Computed values

crystal & case & theory & remark & energy of the parent bulk crystal relative to the bulk monoclinic (P21/c) phase [meV per cation] \\
\hline
polar o-phase (Pca21) HfO$_2$ (101) film with 8 layers of metal ions and vacuum on both sides & top and bottom surfaces each with 3 NH replacing oxygen per 36 Å² cell, polar direction c & HSE06 on r2SCAN+rVV10 geometries & not checked against measurements & 72.4 \\
T-phase (P42/nmc) Hf$_{0.5}$Zr$_{0.5}$O$_2$ (112) film with 8 layers of metal ions and vacuum on both sides & indices based on a 3.6 × 3.6 × 5.2 Å unit cell, layered Hf/Zr ordering, 3 adsorbed HCl per face, 37 Å² surface cell & PBEsol on r2SCAN+rVV10 geometries & not checked against measurements & 106.6 \\
T-phase (P42/nmc) ZrO$_2$ (001) film with 2 layers of metal ions and vacuum on both sides & indexed in a 3.6 × 3.6 × 5.2 Å basis, double-sided H$_2$O adsorption, 2 per side per 26 Å² cell & r2SCAN+rVV10 & not checked against measurements & 60.9 \\